{"compound": "VSnS₄", "space_group": "No. 12", "method": "r²SCAN+D3(BJ)", "magnetic moment per atom [Bohr magnetons per atom]": 0.17}
{"compound": "tetragonal SiS₂", "system": "(110) facet, 17.1 Å film", "method": "LDA", "EA [eV]": 4.59}